Simulation summary

| Formula | Symmetry | Method | Heat of formation [eV per atom] | measured |
|---|---|---|---|---|
| rock-salt HfC | Fm-3m | SCAN | -1.00 | formation enthalpy = -218.8 kJ/mol, or -1.134 eV/atom (cubic, 298 K) |